Computed values

[r2SCAN] BiMgRuO6 (No. 163), at T = 300 K: frequency below which heat is carried in 100 nm grains (50%) = 82 cm-1, frequency below which heat is carried in 100 nm grains (90%) = 231 cm-1
[r2SCAN] Cu2GaAlSe4 (I-4), at 300 K: frequency below which heat is carried in 100 nm grains (50%) = 47 cm-1, frequency below which heat is carried in 100 nm grains (90%) = 97 cm-1
[r2SCAN] BaCa(HPO4)2 (P21/c), at 300 K: frequency below which heat is carried in 100 nm grains (50%) = 48 cm-1, frequency below which heat is carried in 100 nm grains (90%) = 272 cm-1
[r2SCAN+rVV10] molybdenum sulfide selenide (No. 164), at T = 600 K: frequency below which heat is carried in 100 nm grains (50%) = 95 cm-1, frequency below which heat is carried in 100 nm grains (90%) = 154 cm-1
[r2SCAN+rVV10] HgZnSe2 (No. 31), at T = 300 K: frequency below which heat is carried in 100 nm grains (50%) = 67 cm-1, frequency below which heat is carried in 100 nm grains (90%) = 102 cm-1
[r2SCAN+rVV10] SrSnSe3 (No. 62), at T = 300 K: frequency below which heat is carried in 100 nm grains (50%) = 52 cm-1, frequency below which heat is carried in 100 nm grains (90%) = 129 cm-1
[r2SCAN+rVV10] Ag4TiTe4 (No. 121), at T = 300 K: frequency below which heat is carried in 100 nm grains (50%) = 21 cm-1, frequency below which heat is carried in 100 nm grains (90%) = 66 cm-1
[r2SCAN] Cu2ZnSnSe3S (No. 8), at T = 300 K: frequency below which heat is carried in 100 nm grains (50%) = 46 cm-1, frequency below which heat is carried in 100 nm grains (90%) = 87 cm-1
[r2SCAN] europium thioaluminate (No. 66), at T = 600 K: frequency below which heat is carried in 100 nm grains (50%) = 129 cm-1, frequency below which heat is carried in 100 nm grains (90%) = 281 cm-1
[r2SCAN] Sr2PtN2 (I4/mmm), at 300 K: frequency below which heat is carried in 100 nm grains (50%) = 76 cm-1, frequency below which heat is carried in 100 nm grains (90%) = 156 cm-1
[r2SCAN+U] Co2O(PO4) (C2/c), at 300 K: frequency below which heat is carried in 100 nm grains (50%) = 111 cm-1, frequency below which heat is carried in 100 nm grains (90%) = 261 cm-1
[r2SCAN+U] FeRuO4 (I41md), at 600 K: frequency below which heat is carried in 100 nm grains (50%) = 104 cm-1, frequency below which heat is carried in 100 nm grains (90%) = 231 cm-1
[r2SCAN+rVV10] AgMg2GaSe4 (I-42m), at 300 K: frequency below which heat is carried in 100 nm grains (50%) = 52 cm-1, frequency below which heat is carried in 100 nm grains (90%) = 110 cm-1
[r2SCAN] scandium dioxide (No. 12), at T = 300 K: frequency below which heat is carried in 100 nm grains (50%) = 182 cm-1, frequency below which heat is carried in 100 nm grains (90%) = 344 cm-1
[r2SCAN] Ba2In2O5 (Pmm2), at 300 K: frequency below which heat is carried in 100 nm grains (50%) = 66 cm-1, frequency below which heat is carried in 100 nm grains (90%) = 288 cm-1
[r2SCAN+U] perovskite lutetium manganite, at T = 300 K: frequency below which heat is carried in 100 nm grains (50%) = 81 cm-1, frequency below which heat is carried in 100 nm grains (90%) = 424 cm-1
[r2SCAN] MgSi2B12 (No. 62), at T = 300 K: frequency below which heat is carried in 100 nm grains (50%) = 184 cm-1, frequency below which heat is carried in 100 nm grains (90%) = 401 cm-1
[r2SCAN+rVV10] Nb3SeI3Br4 (No. 156), at T = 600 K: frequency below which heat is carried in 100 nm grains (50%) = 36 cm-1, frequency below which heat is carried in 100 nm grains (90%) = 76 cm-1
[r2SCAN+U] NiPtO4 (No. 65), at T = 600 K: frequency below which heat is carried in 100 nm grains (50%) = 125 cm-1, frequency below which heat is carried in 100 nm grains (90%) = 259 cm-1
[r2SCAN+U] SrZnNi(PO4)2 (No. 2), at T = 600 K: frequency below which heat is carried in 100 nm grains (50%) = 60 cm-1, frequency below which heat is carried in 100 nm grains (90%) = 186 cm-1
[r2SCAN] BaBi2Al4O12 (No. 87), at T = 300 K: frequency below which heat is carried in 100 nm grains (50%) = 63 cm-1, frequency below which heat is carried in 100 nm grains (90%) = 266 cm-1
[r2SCAN+rVV10] Mg2Al2S5 (No. 164), at T = 600 K: frequency below which heat is carried in 100 nm grains (50%) = 113 cm-1, frequency below which heat is carried in 100 nm grains (90%) = 203 cm-1
[r2SCAN+rVV10] K2MnSe2 (No. 72), at T = 300 K: frequency below which heat is carried in 100 nm grains (50%) = 40 cm-1, frequency below which heat is carried in 100 nm grains (90%) = 111 cm-1
[r2SCAN] Sr3PbF8 (No. 139), at T = 300 K: frequency below which heat is carried in 100 nm grains (50%) = 59 cm-1, frequency below which heat is carried in 100 nm grains (90%) = 214 cm-1